DFT results

When a LiGa(111) contact to Sm$_2$O$_2$S(0001) is calculated with r²SCAN+rVV10 with HSE06 band edges (remark: this method failed a lab check: a barrier's change between two metals on one substrate; 4f levels left out), the Schottky barrier to the conduction band is 0.629 eV and the Schottky barrier to the valence band is 3.30 eV. We ran r²SCAN+rVV10 with HSE06 band edges on Co(0001) on Sc2O3(110) (bixbyite structure) and found that its Schottky barrier to the conduction band is 2.32 eV. When an Au(110) contact to Ba$_2$ZnN$_2$(110), lattice match 2 is calculated with r²SCAN+rVV10 with HSE06 band edges (remark: this method failed a lab check: a barrier's change between two metals on one substrate), the Schottky barrier to the conduction band is 0.364 eV and the Schottky barrier to the valence band is 0.820 eV. We ran r²SCAN+rVV10 with HSE06 band edges on Pm-3m NiAl(110) on I-42d ZnSnP2(110) (remark: this method failed a lab check: a barrier's change between two metals on one substrate) and found that its Schottky barrier to the conduction band is 0.738 eV and its Schottky barrier to the valence band is 0.979 eV. We ran r²SCAN+rVV10 with HSE06 band edges on a CoSi(110) contact to BaF$_2$(110) (remark: this method failed a lab check: a barrier's change between two metals on one substrate) and found that its Schottky barrier to the conduction band is 2.98 eV and its Schottky barrier to the valence band is 5.86 eV. When P21/m Nb2Se3(10-1) on Fm-3m YN(100) is calculated with r²SCAN+rVV10 with HSE06 band edges (remark: this method failed a lab check: a barrier's change between two metals on one substrate), the Schottky barrier to the conduction band is 0.637 eV and the Schottky barrier to the valence band is 0.427 eV. When Im-3m Mo(110) on Ia-3 La2O3(110) is calculated with r²SCAN+rVV10 with HSE06 band edges (remark: this method failed a lab check: a barrier's change between two metals on one substrate), the Schottky barrier to the conduction band is 1.21 eV and the Schottky barrier to the valence band is 3.70 eV. We ran r²SCAN+rVV10 with HSE06 band edges on P213 CoSi(100) on Pm-3m SrTiO3(100) (remark: this method failed a lab check: a barrier's change between two metals on one substrate) and found that its Schottky barrier to the conduction band is 0.437 eV and its Schottky barrier to the valence band is 2.90 eV. When a W$_5$Si$_3$(110) contact to BaF$_2$(110) is calculated with r²SCAN+rVV10 with HSE06 band edges (remark: this method failed a lab check: a barrier's change between two metals on one substrate), the Schottky barrier to the conduction band is 2.87 eV and the Schottky barrier to the valence band is 5.96 eV. When monolayer MoSSe (Se side down) in contact with Ni(100) is calculated with r²SCAN+rVV10 with HSE06 band edges (remark: this method failed a lab check: a barrier's change between two contacts, against spectra), the Schottky barrier to the conduction band is 0.936 eV and the Schottky barrier to the valence band is 1.01 eV. We ran r²SCAN+rVV10 with HSE06 band edges on a ZrAl$_3$(001) contact to NaHoS$_2$(10$\bar{1}$4) (remark: this method failed a lab check: a barrier's change between two metals on one substrate; 4f levels left out) and found that its Schottky barrier to the conduction band is 0.998 eV and its Schottky barrier to the valence band is 2.11 eV. When a VN(100) contact to YAlO$_3$(001), lattice match 2 is calculated with r²SCAN+rVV10 with HSE06 band edges (remark: this method failed a lab check: a barrier's change between two metals on one substrate), the Schottky barrier to the conduction band is 3.11 eV and the Schottky barrier to the valence band is 4.25 eV. We ran r²SCAN+rVV10 with HSE06 band edges on a NdS(100) contact to BaZnOS(010) (remark: this method failed a lab check: a barrier's change between two metals on one substrate; 4f levels left out) and found that its Schottky barrier to the conduction band is 0.0932 eV and its Schottky barrier to the valence band is 3.28 eV. When Pnma PdSi(011) on Cmc21 Si2N2O(100) is calculated with r²SCAN+rVV10 with HSE06 band edges (remark: this method failed a lab check: a barrier's change between two metals on one substrate), the Schottky barrier to the conduction band is 4.02 eV and the Schottky barrier to the valence band is 2.64 eV. We ran r²SCAN+rVV10 with HSE06 band edges on a HfTe$_3$(10$\bar{1}$) contact to SrCN$_2$(01$\bar{1}$2) (remark: this method failed a lab check: a barrier's change between two metals on one substrate) and found that its Schottky barrier to the conduction band is 2.84 eV and its Schottky barrier to the valence band is 1.57 eV. When a Pd$_2$B(010) contact to InGaSb$_2$(112) [zincblende (110)] is calculated with r²SCAN+rVV10 with HSE06 band edges (remark: this method failed a lab check: a barrier's change between two metals on one substrate), the Schottky barrier to the conduction band is 0.0220 eV and the Schottky barrier to the valence band is 0.0904 eV. When Cmcm ZrSi2(001) on P63/mmc BaAgP(0001), fit 2 is calculated with r²SCAN+rVV10 with HSE06 band edges (remark: this method failed a lab check: a barrier's change between two metals on one substrate), the Schottky barrier to the conduction band is 0.948 eV and the Schottky barrier to the valence band is -0.213 eV. We ran r²SCAN+rVV10 with HSE06 band edges on Pm-3m TiTc(110) on F-43m InAs(110) (remark: this method failed a lab check: a barrier's change between two metals on one substrate) and found that its Schottky barrier to the conduction band is -0.634 eV and its Schottky barrier to the valence band is 0.925 eV. When Au(001) on top of Y$_2$O$_3$(110) (bixbyite structure) is calculated with r²SCAN+rVV10 with HSE06 band edges, the Schottky barrier to the conduction band is 3.31 eV. We ran r²SCAN+rVV10 with HSE06 band edges on a ThN(111) contact to 6H SiC(0001)B (remark: this method failed a lab check: a barrier's change between two metals on one substrate) and found that its Schottky barrier to the conduction band is 0.765 eV and its Schottky barrier to the valence band is 2.15 eV. We ran r²SCAN+rVV10 with HSE06 band edges on an Au(110) contact to Sr$_2$SnS$_4$(010) (remark: this method failed a lab check: a barrier's change between two metals on one substrate) and found that its Schottky barrier to the conduction band is 2.11 eV and its Schottky barrier to the valence band is 1.47 eV. When a NiSi$_2$(110) contact to InSb(110) is calculated with r²SCAN+rVV10 with HSE06 band edges (remark: this method failed a lab check: a barrier's change between two metals on one substrate), the Schottky barrier to the conduction band is -0.311 eV and the Schottky barrier to the valence band is 0.400 eV. When a Pt(110) contact to CuInS$_2$(110) is calculated with r²SCAN+rVV10 with HSE06 band edges (remark: this method failed a lab check: a barrier's change between two metals on one substrate), the Schottky barrier to the conduction band is 0.123 eV and the Schottky barrier to the valence band is 1.07 eV. When Pm-3m Ti3AlN(100) on P63/mmc CaIn2P2(0001), fit 2 is calculated with r²SCAN+rVV10 with HSE06 band edges (remark: this method failed a lab check: a barrier's change between two metals on one substrate), the Schottky barrier to the conduction band is 1.23 eV and the Schottky barrier to the valence band is -0.0889 eV.